rev-vdW-DF2 gives H2 on CO-precovered Ru(0001) (5.9 CO/nm²) (1.02 nm² surface supercell) (remark: this method missed its lab check on clean surfaces) an E_ads (negative if bound) of -0.51 eV.

r2SCAN+rVV10//rev-vdW-DF2 gives SiH4 adsorbed on the O-precovered (14.5 nm⁻²), Si-terminated (112) surface of tetragonal WSi2 (1.24 nm² surface supercell) (remark: the same calculation in rev-vdW-DF2 missed its lab check on clean surfaces; the surface itself rearranges; the layer has a lower arrangement that the search missed; may include a further rebuilding of the surface) an E_ads (negative if bound) of -0.38 eV.

rev-vdW-DF2 gives ethanol adsorbed on clean Re(0001) (molecularly adsorbed at 0.95 per nm²) (remark: the same calculation in r2SCAN+rVV10 missed its lab check) an adsorption energy E_ads (negative = exothermic) of -0.82 eV.

HSE06-D3//r2SCAN+rVV10 gives CF2 on GaN(10-10) with every top Ga capped by one NH2 and every top N capped by one H (molecularly adsorbed at 1.01 per nm²) (remark: not checked against measurements; at best metastable, as a reacted form is lower in r2SCAN+rVV10) an adsorption energy E_ads (negative = exothermic) of -1.18 eV.

RPBE//rev-vdW-DF2 predicts that atomic Br adsorbed on Si-terminated NbSi2(10-12) precovered with 15.6 Si per nm² (1.53 nm² cell) (remark: the same calculation in rev-vdW-DF2 missed its lab check on clean surfaces; the surface itself rearranges; the layer rearranges into a lower form than its reference; an adsorbed state may be short-lived; the layer has a lower arrangement that the search missed; the layer is metastable) has an E_ads (negative if bound) of -2.75 eV and a change in E_ads with respect to the pristine surface (positive = less strongly bound) of -0.01 eV.

r2SCAN+rVV10 gives SiH3 on the fully Si–H terminated Si(111) surface (molecularly adsorbed at 0.87 per nm²) (remark: not checked against measurements; at best metastable, as a reacted form is lower in r2SCAN+rVV10) an adsorption energy E_ads (negative = exothermic) of -0.21 eV.

rev-vdW-DF2//r2SCAN+rVV10 gives SiMe3Cl adsorbed on bare monoclinic ZrO2(001) (molecularly adsorbed at 0.93 per nm²) (remark: not checked against measurements; the surface is metastable, as it has a lower form; at best metastable, as a reacted form is lower in r2SCAN+rVV10; a bond of the surface opens) an adsorption energy E_ads (negative = exothermic) of -1.10 eV.

rev-vdW-DF2 gives Si2Cl6 adsorbed on tetragonal MoSi2(110) with mixed Mo/Si termination (remark: this method missed its lab check) an E_ads (negative if bound) of -2.11 eV and a formation energy relative to HCl(g), SiH4(g) and H2(g) of -6.85 eV.

r2SCAN+rVV10//rev-vdW-DF2 gives CH3OH adsorbed on Mo(321) in the presence of 1.2 preadsorbed ethylbenzene molecules per nm² (1.67 nm² cell, PhEt: ethylbenzene) (remark: the same calculation in rev-vdW-DF2 missed its lab check on clean surfaces) an E_ads (negative if bound) of -1.02 eV.

ωB97M-V//r2SCAN+rVV10 predicts that MgCp2 adsorbed on bare hexagonal La2O3(0001) (coverage 0.83 per nm², intact) (remark: not checked against measurements; partly dissociated, with a bond stretched by over 18%) has an adsorption energy E_ads (negative = exothermic) of -1.39 eV.

RPBE//rev-vdW-DF2 predicts that CO adsorbate on delta-Ni2Si(100) indexed with b < a < c, Ni termination, precovered with Si at 15.3 nm⁻² (1.05 nm² surface supercell) (remark: the same calculation in rev-vdW-DF2 missed its lab check on clean surfaces; the surface itself rearranges) has an E_ads (negative if bound) of 0.03 eV and a change in E_ads with respect to the pristine surface (positive = less strongly bound) of 1.53 eV.

RPBE//rev-vdW-DF2 predicts that SiH3N(CH3)2 adsorbed on Si-terminated Mo3Si(110) precovered with 5.9 I per nm² (1.35 nm² surface supercell) (remark: the same calculation in rev-vdW-DF2 missed its lab check on clean surfaces) has an E_ads (negative if bound) of 0.16 eV.

ωB97M-V//r2SCAN+rVV10 predicts that O2 on the As-dimer-terminated GaAs(100)-(2×2) surface with one H on each dimer (molecularly adsorbed at 0.78 per nm²) (remark: not checked against measurements; a bond of the surface opens) has an adsorption energy E_ads (negative = exothermic) of -1.40 eV.

r2SCAN+rVV10//rev-vdW-DF2 predicts that TiF4 adsorbed on Al-terminated γ-TiAl(110) precovered with 6.6 C2H5 per nm² (1.37 nm² surface supercell) (remark: the same calculation in rev-vdW-DF2 missed its lab check on clean surfaces; the surface itself rearranges; the layer rearranges into a higher form than its reference, and a lower one may exist; may include a further rebuilding of the surface; the slab's lower magnetic state isn't used) has an E_ads (negative if bound) of -0.64 eV and a change in E_ads with respect to the pristine surface (positive = less strongly bound) of 2.25 eV.

HSE06-D3//r2SCAN+rVV10 predicts that CoCp(CO)2 adsorbed on Si0.5Ge0.5(100), with OH on each dimer's Si and H on its Ge, on alternate sides of the row (molecularly adsorbed at 0.82 per nm²) (remark: not checked against measurements; one random arrangement of the alloy) has an adsorption energy E_ads (negative = exothermic) of -0.71 eV.

RPBE//rev-vdW-DF2 gives SiH2I2(ads) on (Ni,Si)-terminated NiSi(111) with I preadsorbed at 5.2 nm⁻² (1.16 nm² surface supercell) (remark: the same calculation in rev-vdW-DF2 missed its lab check on clean surfaces; it may split as it lands) an E_ads (negative if bound) of 0.29 eV.

optB88-vdW//rev-vdW-DF2 gives cyclo[CH2CH2CH2CH2CH2CH2CHCH]* on Al/Cu-terminated η2 CuAl (001) (cell axes b < c < a) (remark: the same calculation in rev-vdW-DF2 missed its lab check) an E_ads (negative if bound) of -1.53 eV and a formation energy relative to CH4(g) and H2(g) of 5.29 eV.

HSE06-D3//r2SCAN+rVV10 gives HNMe2 adsorbed on AlN(0001), with OH on three in four of the top Al atoms and H2O on the rest (molecularly adsorbed at 1.00 per nm²) (remark: not checked against measurements; the slab has an unscreened polarization field; the surface is metastable, as it has a lower form; at best metastable, as a reacted form is lower in r2SCAN+rVV10) an adsorption energy E_ads (negative = exothermic) of -0.64 eV.

HSE06-D3//r2SCAN+rVV10 gives SiMe3Cl adsorbed on β-Si3N4(10-10) with 4.5 NH2 and 4.5 NH per nm² (molecularly adsorbed at 0.76 per nm²) (remark: not checked against measurements) an adsorption energy E_ads (negative = exothermic) of -0.73 eV.

HSE06-D3//r2SCAN+rVV10 predicts that pyridine adsorbed on clean InAs(110) (molecularly adsorbed at 0.64 per nm²) (remark: the same calculation in r2SCAN+rVV10 missed its lab check) has an adsorption energy E_ads (negative = exothermic) of -1.32 eV.

RPBE//rev-vdW-DF2 predicts that N2H4 adsorbed on the MeCp-precovered Ir(211) surface (1.6 MeCp/nm²) (1.82 nm² surface supercell) (remark: the same calculation in rev-vdW-DF2 missed its lab check on clean surfaces) has an E_ads (negative if bound) of -0.73 eV.

ωB97M-V//r2SCAN+rVV10 gives Ru(EtCp)2 adsorbed on fluorinated monoclinic HfO2(001), with 7.6 bridging F per nm² (molecularly adsorbed at 0.95 per nm²) (remark: not checked against measurements; one of several forms of this termination; the surface is metastable, as it has a lower form) an adsorption energy E_ads (negative = exothermic) of -1.10 eV.

RPBE-D3//r2SCAN+rVV10 gives ZnEt2 adsorbed on chlorinated α-Al2O3(0001), with 5.1 terminal Cl and 5.1 bridging OH per nm² (molecularly adsorbed at 0.73 per nm²) (remark: not checked against measurements) an adsorption energy E_ads (negative = exothermic) of -0.33 eV.

r2SCAN+rVV10//rev-vdW-DF2 gives Rh(C2H4)2(acetylacetonate) adsorbed on the Rh(211) surface pre-covered by 5.6 CH3 species per nm² (1.78 nm² cell, acac: acetylacetonate) (remark: the same calculation in rev-vdW-DF2 missed its lab check on clean surfaces; the slab's lower magnetic state isn't used) an E_ads (negative if bound) of -1.57 eV.

r2SCAN+rVV10//rev-vdW-DF2 gives SiH4 adsorbed on an IrSi(011) slab (axes b < a < c), Si-terminated and precovered with 5.1 F per nm² (1.57 nm² surface supercell) (remark: the same calculation in rev-vdW-DF2 missed its lab check on clean surfaces; an adsorbed state may be short-lived; it may split as it lands) an E_ads (negative if bound) of -0.60 eV.

rev-vdW-DF2 predicts that DMAS/bare TaC(100) (molecularly adsorbed at 0.78 per nm²) (remark: the same calculation in r2SCAN+rVV10 missed its lab check) has an adsorption energy E_ads (negative = exothermic) of -1.92 eV.

r2SCAN+rVV10 gives CF2 adsorbed on an α-cristobalite SiO2(101) slab carrying 4.9 Cl per nm² (molecularly adsorbed at 0.61 per nm²) (remark: not checked against measurements; at best metastable, as a reacted form is lower in r2SCAN+rVV10) an adsorption energy E_ads (negative = exothermic) of -0.25 eV.

rev-vdW-DF2//r2SCAN+rVV10 predicts that W(CO)6 on hydroxylated bixbyite In2O3(111) with 3.4 bridging OH per nm² (molecularly adsorbed at 0.56 per nm²) (remark: not checked against measurements; a bond of the surface opens) has an adsorption energy E_ads (negative = exothermic) of -0.54 eV.

ωB97M-V//r2SCAN+rVV10 predicts that AlEt3 adsorbed on fluorinated β-Ga2O3(010), with 2.9 terminal F and 8.7 bridging F per nm² (molecularly adsorbed at 0.73 per nm²) (remark: not checked against measurements; partly dissociated, with a bond stretched by over 18%; counts from the monomer, though the vapour can be largely dimers; the surface is metastable, as it has a lower form; at best metastable, as a reacted form is lower in r2SCAN+rVV10; a bond of the surface opens) has an adsorption energy E_ads (negative = exothermic) of -2.98 eV.

r2SCAN+rVV10//rev-vdW-DF2 gives SiHCl3 adsorbed on Si-terminated PtSi(011) (axes b < a < c) precovered with 6.3 Cl per nm² (1.58 nm² cell) (remark: the same calculation in rev-vdW-DF2 missed its lab check on clean surfaces) an E_ads (negative if bound) of -0.35 eV and a change in E_ads with respect to the pristine surface (positive = less strongly bound) of 0.07 eV.

optB88-vdW//rev-vdW-DF2 predicts that SiI3CH3 adsorbed on the TiSi2 (131) facet terminated by silicon and titanium (C54 structure, a axis shortest, c axis longest) (remark: the same calculation in rev-vdW-DF2 missed its lab check; an adsorbate has partly split; some starts fell apart, so it may be short-lived) has an E_ads (negative if bound) of -2.72 eV and a formation energy (gas-phase reference states: CH4, SiH4, HI, H2) of -4.73 eV.

ωB97M-V//r2SCAN+rVV10 gives OH adsorbed on fluorinated anatase TiO2(001) with 4.7 terminal F per nm² (molecularly adsorbed at 0.78 per nm²) (remark: not checked against measurements; the real surface's reconstruction is left out) an adsorption energy E_ads (negative = exothermic) of -0.86 eV.